{"formula": "In2Cu2PtPdTi2", "sg": "P-4m2, tetragonal", "xc": "r2SCAN meta-GGA", "elastic tensor component C11 [GPa]": 234, "elastic tensor component C12 [GPa]": 83.3, "elastic tensor component C13 [GPa]": 148, "elastic tensor component C33 [GPa]": 163, "elastic tensor component C44 [GPa]": 72.6, "elastic tensor component C66 [GPa]": 8.5}
{"formula": "Tb2GeNbN5", "sg": "Cmc2_1, orthorhombic", "xc": "r2SCAN meta-GGA", "formation energy [eV/atom]": -1.3}
{"formula": "Ti4MoCo5", "sg": "P4/mmm", "xc": "r2SCAN meta-GGA", "Ti 3d PDOS at E_F (states/eV/Ti atom)": 0.74, "Mo 4d PDOS at E_F (states/eV/Mo atom)": 0.81, "Co 3d PDOS at E_F (states/eV/Co atom)": 0.20}
{"formula": "ReSm2C2", "sg": "Pnma, orthorhombic", "xc": "r2SCAN meta-GGA", "average volume per atom [Å3/atom]": 18}
{"formula": "RuCoSr3O6", "sg": "C2/c, monoclinic", "xc": "r2SCAN+U", "electron effective mass m_n* (density of states) [m₀]": 7.1, "N_C (300 K) [per cm³]": 4.7e+20, "energy distance to the next-lowest conduction band with the same spin orientation [eV]": 0.02, "hole effective mass m_h* [m₀]": 13, "hole DOS effective mass [m₀]": 12, "N_V (300 K) [per cm³]": 1e+21}
{"formula": "YPd4CuGa2", "sg": "R-3m", "xc": "r2SCAN meta-GGA", "avg. Bader vol. (Y) [Å^3]": 14.9, "avg. Bader vol. (Pd) [Å^3]": 19.1, "avg. Bader vol. (Cu) [Å^3]": 11.0, "avg. Bader vol. (Ga) [Å^3]": 13.8}
{"formula": "Eu2H2IBr", "sg": "P4mm", "xc": "r2SCAN+rVV10", "N_V (300 K) [per cm³]": 5e+21, "splitting between the top valence band and the next same-spin band [eV]": 0.00, "energy separation between the spin-up and spin-down valence-band maxima [eV]": 2.59}
{"formula": "ordered CaMg0.5Zn0.5", "sg": "Cmcm, orthorhombic", "xc": "r2SCAN meta-GGA", "absolute value of the nuclear quadrupole coupling constant of magnesium [MHz]": 4.40, "highest-frequency Mg NQR line [MHz]": 1.27, "main component V_zz of the EFG tensor at Zn [×10²¹ V/m²]": -0.74, "electric field gradient asymmetry η at the zinc nucleus": 0.91, "absolute value of the nuclear quadrupole coupling constant of zinc [MHz]": 2.19, "highest-frequency Zn NQR line [MHz]": 0.588}
{"formula": "La2Pt4CuSb3", "sg": "P-4m2", "xc": "r2SCAN meta-GGA", "formation energy [eV/atom]": -0.9}
{"formula": "Pt2RhNi7", "sg": "P-1, triclinic", "xc": "r2SCAN meta-GGA", "Ni 3d PDOS at E_F (states/eV/Ni atom)": 0.96, "Rh 4d PDOS at E_F (states/eV/Rh atom)": 0.81, "Pt 5d PDOS at E_F (states/eV/Pt atom)": 0.50}
{"formula": "PdZr4Ge", "sg": "P4/mcc, tetragonal", "xc": "r2SCAN meta-GGA", "absolute value of the nuclear quadrupole coupling constant of palladium [MHz]": 99.9, "highest-frequency Pd NQR line [MHz]": 30.0, "main component V_zz of the EFG tensor at Ge [×10²¹ V/m²]": 13.3, "electric field gradient asymmetry η at the germanium nucleus": 0.00, "absolute value of the nuclear quadrupole coupling constant of germanium [MHz]": 62.9, "highest-frequency Ge NQR line [MHz]": 10.5}
{"formula": "C10H9BrO5", "sg": "P-1", "xc": "r2SCAN+rVV10", "elastic tensor component C11 [GPa]": 20.1, "elastic tensor component C12 [GPa]": 8.5, "elastic tensor component C13 [GPa]": 7.6, "elastic tensor component C22 [GPa]": 28.4, "elastic tensor component C23 [GPa]": 9.6, "elastic tensor component C33 [GPa]": 33.7}
{"formula": "SnPd14Mn", "sg": "P4/mmm, tetragonal", "xc": "r2SCAN meta-GGA", "net spin moment [μ_B/atom]": 0.4}
{"formula": "C12H14FeN4O6", "sg": "P-1", "xc": "r2SCAN+rVV10", "avg. Bader vol. (Fe) [Å^3]": 9.2, "avg. Bader vol. (C) [Å^3]": 8.4, "avg. Bader vol. (O) [Å^3]": 16.3, "avg. Bader vol. (N) [Å^3]": 14.4, "avg. Bader vol. (H) [Å^3]": 5.1}
{"formula": "Sr2SnSi", "sg": "Amm2", "case": "119Sn Mössbauer spectrum", "xc": "r2SCAN meta-GGA", "δ_IS (Sn, rel. to CaSnO3 or SnO2) [mm/s]": 1.89, "Sn quadrupole splitting [mm/s]": 1.65, "main component V_zz of the EFG tensor at Sn [×10²¹ V/m²]": -18.6, "electric field gradient asymmetry η at the tin nucleus": 0.67}
{"formula": "CuPt2Sc", "sg": "P4/mmm, tetragonal", "xc": "r2SCAN meta-GGA", "D(E_F) with spin-orbit interaction [per eV per atom]": 0.17, "SOC-corrected cohesive energy [eV/atom]": 5.48}
{"formula": "V2Cd3O8", "sg": "Cmce, orthorhombic", "xc": "r2SCAN meta-GGA", "average volume per atom [Å3/atom]": 13}
{"formula": "Ag4Mg2Ba3", "sg": "C2/m, monoclinic", "xc": "r2SCAN meta-GGA", "avg. Bader vol. (Ba) [Å^3]": 31.0, "avg. Bader vol. (Mg) [Å^3]": 14.3, "avg. Bader vol. (Ag) [Å^3]": 38.9}
{"formula": "AgPtBa4", "sg": "P4/mmm, tetragonal", "xc": "r2SCAN meta-GGA", "density of states at the Fermi energy [per eV per atom]": 0.68}
{"formula": "MoTmO4Cl", "sg": "C2/m, monoclinic", "xc": "r2SCAN meta-GGA", "formation energy [eV/atom]": -2.8}
{"formula": "K3Cr(OH)6", "sg": "R-3c", "xc": "r2SCAN+U", "formation energy [eV/atom]": -1.6}
{"formula": "Zn4La5", "sg": "C2/m, monoclinic", "xc": "r2SCAN meta-GGA", "average volume per atom [Å3/atom]": 29}
{"formula": "SnRhPd2", "sg": "I-4m2, tetragonal", "xc": "r2SCAN meta-GGA", "plasma energy [eV]": 5.04, "rms band velocity at the Fermi level [×10⁵ m/s]": 6.35, "ρ_0λ product [×10⁻¹⁶ Ω m²]": 13.0, "smallest intraband plasma frequency [eV]": 5.00, "largest principal value of ω_p [eV]": 5.07, "resistivity scaling figure of merit ρλ for the best axis [×10⁻¹⁶ Ω m²]": 12.8}
{"formula": "MnLaBaSe3", "sg": "Cmcm, orthorhombic", "xc": "r2SCAN+rVV10", "Ba 5d PDOS at E_F (states/eV/Ba atom)": 0.35, "La 5d PDOS at E_F (states/eV/La atom)": 0.79, "La 4f PDOS at E_F (states/eV/La atom)": 0.11, "Mn 3d PDOS at E_F (states/eV/Mn atom)": 0.90, "Se 4p PDOS at E_F (states/eV/Se atom)": 0.044}
{"formula": "PuInF6", "sg": "Fm-3m, cubic", "xc": "r2SCAN meta-GGA", "formation energy [eV/atom]": -3.4}
{"formula": "BaMnP2S8", "sg": "P-3", "xc": "r2SCAN meta-GGA", "∂E_g/∂p [meV/GPa]": -3.3, "calculated band gap volume deformation potential [eV]": 0.11, "calculated dE_g^dir/d ln V [eV]": -0.60, "d(log moment)/d(log volume)": 0.68, "modulus of hydrostatic compression [GPa]": 34.7}
{"formula": "ZrTiO4", "sg": "P21212", "xc": "r2SCAN with spin–orbit coupling", "hole-band spin splitting [meV]": 0.00, "CB spin splitting [meV]": 0.00}
{"formula": "FeCd2SbO6", "sg": "R3, rhombohedral", "xc": "r2SCAN+U", "avg. Bader vol. (Cd) [Å^3]": 14.4, "avg. Bader vol. (Fe) [Å^3]": 7.9, "avg. Bader vol. (Sb) [Å^3]": 9.2, "avg. Bader vol. (O) [Å^3]": 13.0}
{"formula": "SrBSe3", "sg": "P2_1/c, monoclinic", "xc": "r2SCAN+rVV10", "electron effective mass m* [m₀]": 0.74}
{"formula": "PaBe2Cs3O6", "sg": "P-3m1, trigonal", "xc": "r2SCAN meta-GGA", "formation energy relative to the convex hull [meV atom⁻¹]": 14, "cohesive energy (E_coh) [eV/atom]": 5.44, "mass density [g/cc]": 5.53, "formation enthalpy with spin-orbit coupling [eV/atom]": -2.698}
{"formula": "Ti4GeBi2", "sg": "I4/mcm, tetragonal", "xc": "r2SCAN meta-GGA", "mass density [g/cc]": 8.14}
{"formula": "Zr2Pd2In", "sg": "P4/mbm", "xc": "r2SCAN meta-GGA", "unscreened plasma energy of the conduction electrons [eV]": 3.65, "smallest principal value of unscreened ħω_p [eV]": 2.53, "lowest volume plasmon energy E_p [eV]": 13.47, "solar absorptivity of the opaque material [%]": 43, "visible light transmittance of a 10 nm film [%]": 19, "spectral width of the hyperbolic regime [eV]": 0.00}